Simulation summary

orthorhombic La₂MgAl (Imm2) by DFT-r2SCAN -> spectral extent of optical hyperbolicity 0.00 eV, average interband dielectric loss factor ε″ over the 800–2500 nm band 44
Sr2Cu4Ga3Sn (P-4m2) by DFT-r2SCAN -> spectral extent of optical hyperbolicity 0.00 eV, average interband dielectric loss factor ε″ over the 800–2500 nm band 41
Li3MgHg2 (P-3m1) by DFT-r2SCAN -> spectral extent of optical hyperbolicity 0.00 eV, average interband dielectric loss factor ε″ over the 800–2500 nm band 36
monoclinic Mg₂AgAuGa (P2₁/m) by DFT-r2SCAN -> spectral extent of optical hyperbolicity 0.00 eV, average interband dielectric loss factor ε″ over the 800–2500 nm band 52
orthorhombic CaAg₂Ga (Pnma) by DFT-r2SCAN -> spectral extent of optical hyperbolicity 0.00 eV, average interband dielectric loss factor ε″ over the 800–2500 nm band 42
orthorhombic Ca₆Ag₂Zn (Fmmm) by DFT-r2SCAN -> spectral extent of optical hyperbolicity 0.00 eV, average interband dielectric loss factor ε″ over the 800–2500 nm band 19
hexagonal LaPtCu₄ (P6̄m2) by DFT-r2SCAN -> spectral extent of optical hyperbolicity 0.00 eV, average interband dielectric loss factor ε″ over the 800–2500 nm band 55
orthorhombic La₂Cu₃Ga (Pmm2) by DFT-r2SCAN -> spectral extent of optical hyperbolicity 0.00 eV, average interband dielectric loss factor ε″ over the 800–2500 nm band 49
hexagonal Ba₂AuGe₃ (P6̄m2) by DFT-r2SCAN -> spectral extent of optical hyperbolicity 0.05 eV, average interband dielectric loss factor ε″ over the 800–2500 nm band 15
Pd4In3Ga (R3) by DFT-r2SCAN -> spectral extent of optical hyperbolicity 0.00 eV, average interband dielectric loss factor ε″ over the 800–2500 nm band 31
tetragonal Sc₅P₄Se (I4/m) by DFT-r2SCAN -> spectral extent of optical hyperbolicity 0.00 eV, average interband dielectric loss factor ε″ over the 800–2500 nm band 3.1
rhombohedral NiCu₄ (R3̄m) by DFT-r2SCAN -> spectral extent of optical hyperbolicity 0.00 eV, average interband dielectric loss factor ε″ over the 800–2500 nm band 28
Y6Cu5Al (Cmmm) by DFT-r2SCAN -> spectral extent of optical hyperbolicity 0.00 eV, average interband dielectric loss factor ε″ over the 800–2500 nm band 34
orthorhombic La₂PS (Pmmn) by r²SCAN+rVV10 -> spectral extent of optical hyperbolicity 0.00 eV, average interband dielectric loss factor ε″ over the 800–2500 nm band 1.1
rhombohedral Sc₄IrPt₂ (R3̄m) by DFT-r2SCAN -> spectral extent of optical hyperbolicity 0.00 eV, average interband dielectric loss factor ε″ over the 800–2500 nm band 26
orthorhombic ordered Mg₁.₅Zn₄.₅Pd (Immm) by DFT-r2SCAN -> spectral extent of optical hyperbolicity 0.00 eV, average interband dielectric loss factor ε″ over the 800–2500 nm band 55
tetragonal CaAu₄Zn₉ (I4/mcm) by DFT-r2SCAN -> spectral extent of optical hyperbolicity 0.00 eV, average interband dielectric loss factor ε″ over the 800–2500 nm band 58
Pt3Bi4Te2 (P31m) by r²SCAN+rVV10 -> spectral extent of optical hyperbolicity 0.00 eV, average interband dielectric loss factor ε″ over the 800–2500 nm band 45
BiInSn2Te4 (I-4m2) by r²SCAN+rVV10 -> spectral extent of optical hyperbolicity 0.00 eV, average interband dielectric loss factor ε″ over the 800–2500 nm band 59
tetragonal Y₃Ta₂N₆ (I4/mmm) by DFT-r2SCAN -> spectral extent of optical hyperbolicity 0.97 eV, average interband dielectric loss factor ε″ over the 800–2500 nm band 2.4
orthorhombic Pt₇Ge₂B₂ (Cmmm) by DFT-r2SCAN -> spectral extent of optical hyperbolicity 0.00 eV, average interband dielectric loss factor ε″ over the 800–2500 nm band 37
rhombohedral Bi₃As (R3m) by r²SCAN+rVV10 -> spectral extent of optical hyperbolicity 0.00 eV, average interband dielectric loss factor ε″ over the 800–2500 nm band 62
tetragonal Bi₂Te (I4₁/amd) by r²SCAN+rVV10 -> spectral extent of optical hyperbolicity 0.00 eV, average interband dielectric loss factor ε″ over the 800–2500 nm band 38
orthorhombic Ba₂Pd₂Zn (Immm) by DFT-r2SCAN -> spectral extent of optical hyperbolicity 0.00 eV, average interband dielectric loss factor ε″ over the 800–2500 nm band 23